First-principles data

1. Yb4As3 [I-43d, No. 220]: r2SCAN+rVV10 mean atoms-in-molecules (AIM) basin volume for Yb 16.8 Å^3, mean atoms-in-molecules (AIM) basin volume for As 32.5 Å^3
2. MnPd4Pt [P2/m, No. 10]: r2SCAN mean atoms-in-molecules (AIM) basin volume for Mn 10.6 Å^3, mean atoms-in-molecules (AIM) basin volume for Pd 15.3 Å^3, mean atoms-in-molecules (AIM) basin volume for Pt 17.8 Å^3
3. PtUSe4 [P2/m]: r2SCAN+rVV10 mean atoms-in-molecules (AIM) basin volume for Pt 18.9 Å^3, mean atoms-in-molecules (AIM) basin volume for U 19.3 Å^3, mean atoms-in-molecules (AIM) basin volume for Se 27.3 Å^3
4. C24H18N4 [P-1, No. 2]: r2SCAN+rVV10 mean atoms-in-molecules (AIM) basin volume for C 10.6 Å^3, mean atoms-in-molecules (AIM) basin volume for H 6.6 Å^3, mean atoms-in-molecules (AIM) basin volume for N 14.8 Å^3